Calculated properties

When Ca3(PO4)2 (α, P21/c) is measured, the static permittivity is 9.4 (ceramic, microwave frequency, sintered 1500 C for 8 h).
Q: What does r2SCAN meta-GGA give for tricalcium phosphate (R-3)?
A: The static dielectric constant is 24.6.

Task: estimate the r2SCAN+rVV10 result for RhSi3As3 (Cm).
Answer: static dielectric constant 19.1

Task: estimate the HSE06 hybrid DFT result for AlGeP (Imm2).
Answer: static dielectric constant 11.3

Q: What does r2SCAN meta-GGA give for ScTa3N6 (R-3)?
A: The static dielectric constant is 36.0.

Task: estimate the r2SCAN meta-GGA result for Co3RhP8 (P1).
Answer: static dielectric constant 29.5

Task: estimate the r2SCAN meta-GGA result for BaPb2IF5 (P4/nmm).
Answer: static dielectric constant 22.5

Q: What does r2SCAN meta-GGA give for CuGaCl4 (P-42c)?
A: The static dielectric constant is 5.0.

Q: What does r2SCAN meta-GGA give for barium thiocyanate (C2/m)?
A: The static dielectric constant is 6.8.